DFT results

With PBEsol, we obtain for a neutral vacant Si site in Li<sub>15</sub>Si<sub>4</sub> (I-43d, cubic) (38-atom cell) an average outward movement of the atoms coordinating the defect site of 0.110 Å and a greatest distance moved by any host atom of 0.200 Å.